Calculated properties

## As1 Gd1 S1 (#62)
DFT-r2SCAN results
Gd-5d N(E_F) per eV per Gd atom: 0.002
Gd-4f N(E_F) per eV per Gd atom: 0.00
As-4s N(E_F) per eV per As atom: 0.001
As-4p N(E_F) per eV per As atom: 0.003
S-3p N(E_F) per eV per S atom: 0.00